DFT results

1. 2nd intermediate of water cleaving the Si–O bond of SiF₃–OSi(OH)₃ (cluster model, SiO₂) in aqueous solution, 2 further explicit waters, in pure water, associative path; at this point: adduct: ωB97M-V/SMD//B3LYP-D4 Wiberg bond order (WBO) of the silicon–oxygen bond to the leaving group 0.66, IAO-derived charge of the silicon center 2.02 e, leaving O atom charge (IAO) -1.03 e
2. wurtzite GaN with Zn on 8.33% of the cation sites and Ti on 8.33% of the cation sites, (0001) film at +2% biaxial strain, one quasi-random Ga40Zn4Ti4N48 cell, uniform polarization reversal through the layered hexagonal structure: HSE06 on r2SCAN+rVV10 geometries computed band-gap energy (at the transition state) 2.81 eV
3. ScAl7N8 (space group Cm), vanadium (V, which isn't a vacancy) on Sc's site, an ordered alloy: hybrid DFT (HSE06) minimum V–N interatomic distance in charge state -1 2.02 angstrom, Δr(V) from the lattice site, q = -1 0.07 angstrom
4. Ga₂O₃ in the amorphous state, reaction Ga-O + NH3 → Ga-NH2 + H-O of one molecule with one Ga-O bond, for cleavage of one 1.78 Å bond selected for a low transition-state energy, where the attacked Ga has 4 O neighbors and the departing O has 2 Ga neighbors, with an Ga–O–Ga angle of 140°: r2SCAN+rVV10 (remark: a learned potential made the glass; other bonds change too) zero-point correction ΔE_ZPE for the intact molecule adjacent to the bond before reaction (vs. isolated molecule and pristine glass) 0.17 eV
5. amorphous gallium-zinc oxide (1:5 Ga:Zn), Zn atom (bonded to 4 O; 3.12 Å from the defect) at an O vacancy holding one H (charge +1; as H on metal; the missing O was bonded to 1 Ga and 2 Zn; nearest metals Zn at 1.7 Å, Zn at 1.9 Å, Ga at 2.4 Å, Zn at 2.8 Å and Zn at 2.8 Å): DFT (r2SCAN) (remark: not checked against measurements; a learned potential made the glass; without the cell's charged background, about 0.2 eV higher per unit of positive charge; with the core hole its sign may differ) initial-state Zn 1s core-level binding energy shift relative to the Zn average in the defect-free film -0.01 eV, Zn 1s binding energy shift in the initial-state approximation, relative to the same atom without the defect -0.04 eV
6. aqueous cleavage of the Ge-Ge bond of Ge(OGeH3)2(GeH3)-GeH3 (a cluster model of germanium under its native oxide) by F⁻, extra explicit H2O: 3, etchant: 1 mol/L, pathway: direct, no adduct: ωB97M-V/SMD//B3LYP-D4 (remark: this method missed its lab check; ωB97M-V's barriers for Ge and SiGe are far above those from measured etch rates) free energy of activation ΔG_act (25 °C, max. rise from reactants or any prior minimum) 117.9 kJ mol⁻¹, log10 of the Eyring rate constant per bond (s⁻¹) at 25 °C and 1 M etchant -7.9, log10 of the bimolecular Eyring rate constant per bond (L mol⁻¹ s⁻¹, 25 °C, dilute limit) -7.9
7. molybdenum monocarbide (space group P6̄m2, #187), Re interstitial: DFT (r2SCAN) (remark: not checked against measurements; it pushes an atom of Mo off its site) E_sol(Re) vs. bulk Re 9.21 eV
8. anatase TiO₂ (I41/amd) with Sb at 6.25% of the Ti positions and a dopant density of 1.8 × 10²¹ /cm³, regularly spaced neutral dopants, constrained to the pristine r2SCAN cell, no SO coupling: DFT (r2SCAN) (remark: the same calculation in HSE06 missed its lab check) conductivity effective mass along c (pristine host, rigid-band model, same electron density) 13.7 mₑ, conductivity effective mass perpendicular to c (pristine host, rigid-band model, same electron density) 0.760 mₑ
9. TaN (space group P-6m2), interstitial Br, Br takes a site of N and pushes that atom out, under 1 bar of Br2, if no compound forms: PBEsol on rescaled r2SCAN geometries (remark: not checked against measurements; the small cell strains the interstitial, raising its energy) log10 of the bromine solubility (atoms per host atom) at 100 °C -158.9, log10 of the bromine solubility (atoms per host atom) at 400 °C -90.3, log10 of the bromine solubility (atoms per host atom) at 800 °C -58.5
10. AuAl2 (space group Fm-3m), P trapped at a vacancy of Au: DFT (r2SCAN) (remark: not checked against measurements; the lowest interstitial has a host atom off its site, which may take a high barrier to reach; in the undisturbed crystal it would dissolve less, bind to vacancies more strongly and perhaps move faster) log10 of the vacancy concentration per host atom required to trap 50% of the P at 100 °C -52.3, log10 of the vacancy concentration per host atom required to trap 50% of the P at 400 °C -28.8, log10 of the vacancy concentration per host atom required to trap 50% of the P at 800 °C -18.0
11. oxidative addition Pt(CH₃)₂(CO)₂(g) + SiH₂Cl₂(g) → Pt(SiH₂Cl)(CH₃)₂Cl(CO)₂(g): ωB97X-D3(BJ) (remark: the path may end in a higher isomer of the product) distance in the product between the formerly bonded Si and Cl atoms 4.76 angstrom, Mayer's bond order for the ruptured silicon-chlorine bond in the reaction product 0.14, length of the newly formed Pt–Si bond in the product 2.31 angstrom, Pt-Si Mayer BO (bond formed, product) 0.84, length of the newly formed Pt–Cl bond in the product 2.46 angstrom, Pt-Cl Mayer BO (bond formed, product) 0.67
12. reaction Al(N(CH3)2)2Cl* → Al(N(CH3)2)Cl* + N(CH3)2* on Al/Cu-terminated θ-CuAl2(101): optB88-vdW//rev-vdW-DF2 (remark: the same calculation in rev-vdW-DF2 missed its lab check) activation energy (Ea) relative to the adsorbed reactant state 0.66 eV, saddle-point energy with respect to the gaseous reactant -1.88 eV
13. HF₂⁻-induced splitting of Y(OH)F(H₂O)-OY(OH)₂(H₂O) (Y₂O₃ model cluster) at its Y–O bond under aqueous conditions, plus 3 explicit H2O, etchant conc. 1 M, route beginning with attachment of the incoming group to the metal: PBE0-D3(BJ)/SMD//B3LYP-D4 (remark: this method missed its lab check; the change with temperature is unreliable; the metal has fewer neighbors than in many solids, so may react far more easily than its film; the metal may hold too few waters; ωB97M-V's barriers on metals are below measured ones; forms with a further bridge, which can be much lower, were left out) log10 of the Eyring rate constant per bond (s⁻¹) at 80 °C and 1 M etchant 5.7
14. clean (001)-oriented C54 TiSi₂ surface, surface Si atom (bonded to 2 Si and 4 Ti, and to Se of the adsorbate; level with the adsorbate-free surface's top heavy atom) beside reacted H2Se (split into HSe (on Si and Ti) and H (on Si and Ti)), areal coverage of 0.64 per square nanometer: r2SCAN ΔSCF on r2SCAN+rVV10 geometries (remark: its lab check passed, but had no case like this; the thin slab distorts; the surface is metastable, as it has a lower form; other products may be lower) BE(Si 2p3/2) relative to the Fermi edge with single-line experimental calibration 99.57 eV, EB(Si 2p3/2) − EB(substrate Si 2p3/2) 0.59 eV, initial-state component of the Si 2p3/2 binding energy shift with respect to the substrate line 0.70 eV, final-state (screening) contribution to the Si 2p3/2 binding energy shift from the substrate line -0.11 eV
15. Th substituting for Ir at the Σ5 (210)[001] symmetric tilt grain boundary in fcc Ir, one Th atom per 0.17 nm² of boundary, pulled along its normal at 0 K with the lateral lattice held, 30-site bicrystal 3.9 Å across at its narrowest with boundaries 13 Å apart, strain counted from the clean bicrystal's length, tension positive: DFT (r2SCAN) (remark: not fully relaxed) normal stress at 24% strain 15.5 GPa
16. unmodified RuAl (110) surface, ordered monolayer of the thiol C6HF5S (R-SH → RS* + ½ H2, R = pentafluorophenyl), 2.66 molecules/nm², 1 per cell: r2SCAN+rVV10 on rev-vdW-DF2 geometries (remark: not checked against measurements; r2SCAN+rVV10's magnetism here may be an artefact; a packing with broken molecules is lower, so the layer may not last) per-molecule reaction energy ΔEr (from the uncoated surface and gaseous reactant, ΔEr < 0 favorable) -2.50 eV
17. B-site-doped BP (F-43m) with 6.7×10²⁰ C atoms per cm³ (1.56% of that sublattice), regularly spaced neutral dopants, constrained to the pristine r2SCAN cell, no SO coupling: LAK on r2SCAN geometries (remark: not checked against measurements) free electrons per dopant 1
18. aqueous oxidation of the Si-Ge bond of Si(OH)-Ge at a corner of a ten-atom cage cut from silicon and capped with H, as on a (111) face, with Si elsewhere (a cluster model of SiGe) by H2O2, microsolvated by 3 additional H2O, c(etchant) = 1 mol/L, oxidation in multiple steps: ωB97M-V/C-PCM//B3LYP-D4 (remark: this method missed its lab check; the change with temperature is unreliable; ωB97M-V's barriers for Ge and SiGe are far above those from measured etch rates) log10 of the Eyring rate constant per bond (s⁻¹) at 80 °C and 1 M etchant -2.0
19. six-coordinate site of α-AlF₃(011̄2), ligand transfer F* + Al(CH3)3 → CH3* + AlF(CH3)2, which hands CH3 to a top Al atom (originally bonded to 6 F; already with 1 CH3 in place of as many F), 1.92 nm² supercell: RPBE//r2SCAN+rVV10 (remark: not checked against measurements) initial-state adsorption energy E_ads (negative values indicate binding) -0.53 eV
20. amorphous Ga-Zn oxide (Ga:Zn = 2:1), Ga atom (bonded to 4 O; 2.75 Å from the defect) at interstitial H (charge +1; as a hydroxyl; nearest metals Zn at 2.3 Å, Ga at 2.4 Å, Zn at 2.5 Å, Ga at 2.7 Å and Ga at 3.2 Å): DFT (r2SCAN) (remark: such values missed their lab check; a learned potential made the glass; includes a lasting rearrangement of the glass) ⁷¹Ga quadrupole coupling C_Q (eQV_zz/h) -17.3 MHz, EFG asymmetry parameter η 0.62
21. As₂Se₃ in the amorphous state, one NO molecule: rev-vdW-DF2 on r2SCAN+rVV10 geometries (remark: not checked against measurements; a learned potential made the glass; the search can miss sites where the gas takes an electron or reacts; in some cells a lower path may be missing, or what the saddle joins is unconfirmed, or the gas is partly an ion, which semilocal DFT favours, or the gas only turns or shifts at the saddle, or the barrier is only a lower bound for its path) overall permeation barrier along the optimal minimum-energy path (MEP) through the glass, referenced to the isolated gas species (5-cell median) 0.38 eV, median of ETS − E_min for diffusion over 5 cells (TS: highest point of the easiest path through the glass, min: lowest-energy site) 0.76 eV
22. c-silicon, C on a lattice site paired with the Fe interstitial, total magnetic moment 3 μB for q = +1 and 2 μB for q = 0, metastable configuration at q = 0: HISS + one-dimensional multiphonon theory with HSE06 coupling (remark: the pair isn't bound at some charges; from an extrapolated curve; near or past the s-wave limit, so it only shows fast capture; depends on where the coupling is taken; such values missed their lab check badly, and real capture can be far faster) electron capture cross section by direct multiphonon emission at 300 K for the defect in charge state +1 7.2e-13 cm²
23. NiAl (space group Pm-3m), under a constant hydrostatic tension of 2 GPa, in tension along [100], other stresses relaxed, stress and strain counted from the hydrostatic state: DFT (r2SCAN) transverse strain perpendicular to the loading direction and to [010] at 15% tensile strain -5.5 %, transverse strain perpendicular to the loading direction and to [010] at 17.5% tensile strain -6.3 %, transverse strain perpendicular to the loading direction and to [010] at 20% tensile strain -7.1 %, transverse strain perpendicular to the loading direction and to [010] at 22.5% tensile strain -7.8 %, transverse strain perpendicular to the loading direction and to [010] at 25% tensile strain -8.5 %, transverse strain perpendicular to the loading direction and to [010] at 27.5% tensile strain -9.0 %
24. single Na atom on freestanding monolayer 1H-MoSe₂ with one Mo and its six coordinating Se atoms removed: rev-vdW-DF2 on r2SCAN+rVV10 geometries (remark: the same calculation in r2SCAN+rVV10 missed its lab check; the empty opening is metastable) depth of the deepest binding site below the free-atom energy (positive if bound) 2.98 eV, energy of the transition state for crossing the sheet, with the free atom as zero -2.63 eV, most favorable site energy, adatom on the perfect sheet as reference -2.11 eV, transition-state energy for passing through the sheet, relative to an adatom on the pristine sheet -1.76 eV